Task: estimate the BLYP result for HfZr2Pt3Zn3 [#38] (remark: doubtful: it includes the strain energy of another functional's geometry).
Answer: energy of mixing from ZrPtZn and HfPtZn in the P-62m structure -0.392 meV/atom